DFT results

the third transition state in the aqueous cleavage of the Si-Si bond of SiF-Si at a corner of a ten-atom cage cut from silicon and capped with H, as on a (111) face (a cluster model of silicon) by F⁻ with NH4⁺ (3 further explicit waters, etchant at 1 mol/L, its parts already together, associative path; at this point: H transfer) was studied in B3LYP-D4/C-PCM, where its Si–Si distance to the leaving group equals 4.239 angstrom and its abs(ν<sub>imag</sub>) equals 873 cm-1.